{"compound": "N at the Σ19 (331)[1-10] symmetric tilt grain boundary in fcc Cu", "system": "interstitial, 3.59 solute atoms per nm²", "method": "r2SCAN meta-GGA", "shortest N–Cu interatomic distance [Å]": 2.01, "Bader charge q_B of the N impurity [e]": -1.07, "GB expansion along the plane normal, referenced to the clean GB [Å]": 0.16}